{"compound": "CaSnTe2", "space_group": "P4/nmm, tetragonal", "method": "DD-r²SCANH with spin-orbit coupling", "DD-r2SCANH minimum direct gap minus fundamental gap [eV]": 0.02}
{"compound": "Na2YScSe4", "space_group": "R-3m", "system": "(01-18) surface", "method": "r²SCAN", "surface energy [J m⁻²]": 0.4}